CdMgGa4O8 (F-43m), +1% biaxial strain in the (001) plane by PBE+D3 => CBM effective mass 0.24 m0
BaPbHf2O6 (Pmm2), +1.6% uniaxial strain along [001] by GGA-PBEsol (remark: doubtful) => directionally averaged hole effective mass (harmonic mean) 1.523 m0
Na2AuSn (F-43m) by PET-MAD-S 1.6 (machine-learned potential) => wavenumber of the lowest-lying optical phonon at the Brillouin zone centre (negative if imaginary) 67.33 1/cm
Hg3SSeTe (P3m1), +0.8% biaxial strain in the (0001) plane by Stillinger-Weber (force field) => volume 29.0 Å3/atom
Cd7S5Se2 (R3m), -4.5% equibiaxial strain in (0001) by GGA-PBE => E(ε) − E(0) 31.80 meV atom⁻¹, average in-plane stress (tensile positive) -4.241 GPa
AgSbF2Br2 (P4mm) by DFT-LDA (remark: doubtful: it relaxed to a cell whose proportions differ from the given one's by over 8%) => density of states within about 0.2 eV of the Fermi energy 0.095 states/eV per atom
HfW2N3 (P-3m1), at p = 8 GPa by GGA-PBE => volume 10.5 Å3/atom
Mn6Co2CN (P4/mmm) by PET-OMat-S (machine-learned potential) => Voigt–Reuss–Hill shear modulus 57.98 GPa, Hill-averaged Young's modulus 148.2 GPa, C11 221.9 GPa, C12 51.48 GPa, C13 55.71 GPa, C33 233.9 GPa
InNbS4 (P-6m2), +2.4% biaxial strain in the (0001) plane by MS2 => density of states within about 0.2 eV of the Fermi energy 1.141 states/eV per atom
B1 zinc telluride by DFT-LDA => density of states within about 0.2 eV of the Fermi energy 0.488 states/eV per atom, average Fermi velocity 6.913 10⁵ m/s
CoAl2 (Cmmm) by SevenNet-l3i5 (machine-learned potential) => E_form -0.40 eV atom⁻¹
ScAlGa6O12 (P1), -0.75% equibiaxial strain in (001) by HSE => calculated band gap 4.31 eV
Ca2LaTaO6 (Pmm2) by GGA-PBE => CBM effective mass 0.60 m0
Hf2TiN3 (C2/m) by WC => density of states within about 0.4 eV of the Fermi energy 0.339 states/eV per atom
NbRe (Cmmm) by GGA-PBEsol => density of states within about 0.2 eV of the Fermi energy 0.583 states/eV per atom, average Fermi velocity 6.908 10⁵ m/s
ordered TiSi0.625Ge0.375 (C2/m), -2% equibiaxial strain in (100) by GGA-PBE => lattice constant a 8.968 angstrom, lattice parameter b 7.181 angstrom, c-axis length 8.254 angstrom, mass per unit volume 5.107 g/cm^3, average nearest-neighbour interatomic distance 2.593 angstrom, shortest Ti nearest-neighbour distance 2.568 angstrom
ordered In0.5Al1.5O3 (R3), ordering with R3 symmetry, 50% of pairs unlike by HSE06@PBE => calculated band gap 5.48 eV
NbRu (Cmmm) by PBE+SOC => density of states within about 0.2 eV of the Fermi energy 1.287 states/eV per atom, average Fermi velocity 4.444 10⁵ m/s, energy relative to the CsCl-type phase 91.55 meV atom⁻¹
TaW2N3 (R32) by PET-OMat-S (machine-learned potential) => K0 345 GPa
MgCo6Ge6 (P6/mmm), -0.5% equibiaxial strain in (10-10) by GGA-PBE => density of states within about 0.4 eV of the Fermi energy 0.582 states/eV per atom, E(ε) − E(0) 0.681 meV atom⁻¹, average in-plane stress (tensile positive) -1.824 GPa
ordered Ta0.5Nb0.5As0.5P0.5 (Cm), -0.75% equibiaxial strain in (010) by DFT-LDA => density of states within about 0.2 eV of the Fermi energy 0.161 states/eV per atom
CoPbH3 (Cmcm), at p = 2 GPa by rVV10 => density of states within about 0.2 eV of the Fermi energy 0.432 states/eV per atom
H4NBr (P-43m) by GGA-PBEsol => E_form -0.66 eV atom⁻¹ [measured: H4NBr (solid, Pm-3m): formation enthalpy -270.8 kJ/mol, or -0.4678 eV/atom (298 K)]
ErAs (Fm-3m) by r2SCAN+D3(BJ) => density of states within about 0.2 eV of the Fermi energy 3.493 states/eV per atom, average Fermi velocity 0.561 10⁵ m/s, spin polarization near the Fermi level -95.90 %, max. atomic spin moment ms 2.747 μ_B